First-principles data

When the dissociation of SiH2N(C(CH3)(NCH3))(CH3)* into SiHN(C(CH3)(NCH3))(CH3)* and H* on Si-terminated NiSi2(111) is calculated with optB88-vdW//rev-vdW-DF2 (remark: not checked against measurements), the ΔE_rxn (species adsorbed separately) is 0.01 eV.
When gaseous Hf(NH2)(NMe2)2 (name: amidobis(dimethylamido)hafnium) is calculated with ωB97M-V without VV10//ωB97X-D3(BJ) (remark: not checked against measurements), the static isotropic electronic polarizability α_iso is 20.2 Å3.